1. clean 2×1-reconstructed Si(001) surface, band of the Si-Si stretch of SiH2 bonded to Si (one mode per cell) at the reacting site after the step Si2H6(g) → Si2H5* + H* (at the two atoms of one dimer (bare Si and bare Si)), supercell cross-section 2.4 nm²: r²SCAN+rVV10 (remark: the product may have lower forms) harmonic vibrational frequency 407 1/cm
2. an adlayer of iPr-dad on Co/Si-terminated CoSi2(110), 1.62 nm² cell, iPr-dad: 1,4-diisopropyl-1,4-diazabutadiene: r²SCAN+rVV10//rev-vdW-DF2 (remark: not checked against measurements) average E_ads at 0.6 adsorbates/nm², negative for exothermic adsorption -3.12 eV, average E_ads at 1.2 adsorbates/nm², negative for exothermic adsorption -3.11 eV, average E_ads at 1.9 adsorbates/nm², negative for exothermic adsorption -2.72 eV, average E_ads at 2.5 adsorbates/nm², negative for exothermic adsorption -2.01 eV
3. O-transfer channel of the gas-phase Ni(CO)3 + N2O reaction leading to NiO(CO)3 + N2: ωB97X-D3(BJ) (remark: a species has a lower, rearranged form) entropy change of the reaction at 298 K and 1 bar 26.5 J/(mol K), ΣZPE(products) − ΣZPE(reactants) -11.9 kJ mol⁻¹
4. reaction Mo((CH3)3CN)2N* → Mo((CH3)3CN)N* + (CH3)3CN* on Mo/N-terminated β-Mo2N(001): harmonic transition-state theory on optB88-vdW//rev-vdW-DF2 (remark: the same calculation in rev-vdW-DF2 missed its lab check on barriers; the program warned about an electronic state; the saddle has no imaginary mode on a rigid slab) log10 of the forward rate constant in s⁻¹ at 200 °C 3.6, log10 of the forward rate constant in s⁻¹ at 300 °C 5.1, log10 of the forward rate constant in s⁻¹ at 400 °C 6.2, common logarithm of the rate constant of the back reaction in s⁻¹ per site, at 300 °C and unit coverages 6.2
5. a-InGaZnO4 at a low density of 5.24 g/cm³, Ga atom (bonded to 4 O; 3.04 Å from the defect) at an O vacancy (charge +2; the missing O was bonded to 1 In, 1 Ga and 1 Zn; nearest metals Zn at 2.2 Å, Ga at 3.0 Å, Zn at 3.4 Å, In at 3.4 Å and Zn at 3.4 Å): LAK on r²SCAN geometries (remark: such values missed their lab check; a learned potential made the glass; the structure isn't a minimum in HSE06; includes a lasting rearrangement of the glass) NQCC C_Q for Ga-71 23.7 MHz
6. gas-phase dissociation Co(CO)(NO)(SMe2) → Co(CO)(NO) + Me2S: r²SCAN-D4//ωB97X-D3(BJ) (remark: not checked against measurements) BDE at 0 K 1.50 eV
7. wz-AlN containing Mg and Hf at overall cation-site fractions of 12.5% and 12.5%, with both dopants limited to every other (0001) cation layer, Al36Mg6Hf6N48 supercell, zero stress: DFT (r2SCAN) (remark: the same calculation in r2SCAN+rVV10 missed its lab check) electromechanical coupling coefficient k_t² 9.8 %
8. initially clean TiN(100) after adsorption of 5.6 H atoms per nm², 0.71 nm^2 surface supercell: r²SCAN+rVV10 (remark: a rebuilt layer, which a real surface needn't reach) N_broken (back bonds, per cell) 3
9. reaction SnCl(NH2)2⁺(g) → SnCl(NH2)⁺(g) + NH2(g): ωB97M-V//ωB97X-D3(BJ) (remark: not checked against measurements) ΔE of dissociation at 0 K 2.95 eV
10. pristine Cu(111), ordered monolayer of the amine C6H7N (R-NH2 → RNH2*, R = phenyl), 4.55 × 10¹⁴ molecules/cm², 2 per cell: BEEF-vdW on rev-vdW-DF2 geometries (remark: not checked against measurements; not every molecule is bonded to the surface) ΔE_rxn per molecule (vs uncoated surface + gas, negative if favourable) -0.50 eV
11. gas-phase dissociative ionization e⁻ + HfF2(NMe2) → HfF(NMe2)⁺ + F + 2 e⁻: ωB97M-V//ωB97X-D3(BJ) (remark: not checked against measurements) Eth (thermochemical, 0 K) 13.28 eV
12. antipolar Pbca phase of Hf0.5Zr0.5O2 with Ga and Ta substituted on 6.25% and 6.25% of the cation sites, respectively, zero external stress, random alloy modelled by one Hf14Zr14Ga2Ta2O64 SQS: DFT (LDA) (remark: not checked against measurements) shortest lattice parameter of the pseudocubic cell 4.943 Å, intermediate axis length of the pseudocubic unit cell 4.997 Å, pseudocubic long-axis length 5.169 Å
13. fluorinated (-111)-oriented slab of monoclinic HfO2 with 18.3 × 10¹⁴ fluorine atoms per cm², ligand transfer F* + GeCl4 → Cl* + GeFCl3, which hands Cl to a top Hf atom (originally bonded to 5 F and 3 O), 1.31 nm^2 surface supercell: r²SCAN+rVV10 (remark: this method missed its lab check on barriers; the starting site has a lower form; the surface is metastable, as it has a lower form) activation energy from the adsorbed state 1.05 eV, ETS relative to the separated reactants 0.57 eV, backward barrier from the adsorbed product state 0.38 eV
14. α-quartz SiO2, C incorporated on the O sublattice neighboring H at an interstitial site, charge 0, spin 1/2, about C1 symmetry, nucleus: Si with 3 O at 1.61 to 1.62 Å and 1 C at 1.80 Å, 1.8 Å from the atom with the most spin, mean of 2 alike: PBEsol on HSE06 geometries (remark: the isotropic part lacks core polarization) ²⁹Si Fermi contact term 43.7 MHz, anisotropic part b of the silicon-29 hyperfine interaction (where A∥ = a + 2b) -1.77 MHz
15. an adatom of Al on free-standing monolayer 1T-HfS2: dielectric-dependent range-separated hybrid r²SCAN (remark: such values missed their lab check) (+1/+2) thermodynamic transition level above the valence band edge 1.38 eV, (+1/+2) thermodynamic transition level below the conduction band edge 1.68 eV, CTL (+2/+1) w.r.t. vacuum -6.12 eV
16. gas-phase reaction Sc(NMe2)3 + H2O → Sc(NMe2)2(OH) + HNMe2: CCSD(T)//ωB97M-V (remark: not checked against measurements; the saddle lies below the separated products; the reactants first form a complex; the barrier from the reactants' complex may be much higher) enthalpy of activation, ΔH‡, at T = 298 K for a single step, with separated reactants as the zero of enthalpy -90.8 kJ mol⁻¹